Computed values

Lu2AlGaN4 (lutetium aluminum gallium nitride) (C2/m) was studied in HSE06, where its calculated smallest direct gap equals 2.867 eV.

Within HSE06, La3LuO6 (lanthanum lutetium oxide) (P3m1) (at 5 GPa) is found to have a calculated smallest direct gap of 5.484 eV.

Au2S (gold sulfide) (Pn-3m) (at 1 GPa) was studied in PBEsol, where its calculated smallest direct gap equals 1.887 eV.

Within HSE06, SiH4 (C2/c) (at 8 GPa) is found to have a calculated smallest direct gap of 6.139 eV.